DFT results

Task: estimate the DFT (LDA) result for a sheet of SnBiSbTe4 [R3m] (1 layer) (remark: doubtful).
Answer: ionization potential 5.16 eV

Task: estimate the rev-vdW-DF2 result for a 2D form of SnPtSe2S2.
Answer: ionization potential 5.71 eV